DFT results

* Cu2HfP2 in P-3m1, (10-11) surface, 8.6 Å film: r2SCAN work function Φ 5.4 eV
* P, silicon at a substitutional site in a sheet, site fraction 1/32: r2SCAN total magnetization of the cell 1 Bohr magnetons, largest atomic spin magnetic moment 0.218 Bohr magnetons
* LiRuF6 (lithium ruthenium fluoride) in R-3, substitutional iridium on the ruthenium site, site fraction 1/4: PBE mean dopant–neighbour distance over the 6 closest atoms 1.914 Å
* Pb3CdTe4 (lead cadmium telluride) in R-3m, (11-20) surface, film 9.0 angstroms in thickness: PBE (remark: doubtful: it includes the strain energy of another functional's geometry) γ_surf 0.1 J m-2
* beta-MoNi4(110) slab, film 4.1 angstroms in thickness: WC (remark: doubtful: it includes the strain energy of another functional's geometry) γ_surf 2.9 J m-2
* CsCl-type MgRh(110) slab, film 8.7 angstroms in thickness: PBE calculated electronic band gap 0.0 eV
* LaNi2SiGe in I4mm, (110) surface, 6.2 Å film: SevenNet-0 (machine-learned potential) γ_surf 1.1 J m-2
* hcp Pd in P63/mmc, (10-10) surface, 4.8 Å film: r2SCAN work function Φ 5.2 eV [measured: Pd (Fm-3m): work function 5.12 eV (given as chemical potential of solid metal)]
* Al2B5GaN8 in Pm: PBEsol aggregate shear-wave velocity VS 6.658 km s⁻¹, Debye temperature ΘD from the average sound velocity 1115 K
* In3Al2As5 (indium aluminum arsenide) in Imm2: SevenNet-0 (machine-learned potential) compression modulus 50 GPa
* GeSi9 in R3m, neutral missing silicon atom (site 7 of 9), 40-site supercell, μ_Ge at the Ge-rich limit: PBE (remark: doubtful: it includes the strain energy of another functional's geometry) defect formation energy 2.2 eV
* FeBr3 (iron bromide) in R-3, 2D form, 2 monolayers: rev-vdW-DF2 net magnetization 1.2 μ_B/atom
* intermetallic AuAg in P-6m2: PBE cell volume per atom 18 A^3/atom
* In(111) slab in Im-3m, film 5.5 angstroms in thickness: PBE+D3(BJ) work function Φ 4.1 eV [measured: In (tetragonal, I4/mmm): work function 4.12 eV]
* AgInS2 in P3m1: r2SCAN DOS near EF (about ±0.4 eV) 0.126 states/eV per atom
* CdI2-type HfS2, 2D form, 4 monolayers: LDA calculated direct band gap 1.682 eV